Calculated properties

B₄PAsSb₂ [Amm2, No. 38], (010)-plane biaxial strain: +1.5%, cell clamped out of plane | HSE | calculated electronic band gap: 1.28 eV
Cs2MoBr6 [Fm-3m] | r²SCAN | D(E) averaged from about 0.2 eV below to about 0.2 eV above E_F: 0.712 states/eV per atom | electron spin polarization in an energy window around E_F: 100 % | maximum spin magnetic moment on a single atom: 1.809 μ_B